Calculated properties

formula  space group  system  method  remark  surface energy [J/m2]
Mg2RhAu(110) surface  P4/mmm  6.9 Å film  WC  doubtful: it includes the strain energy of another functional's geometry  1.51
SrCuO2(100) surface  Cmcm  8.9 Å film  r²SCAN+D3(BJ)-ATM  -  1.26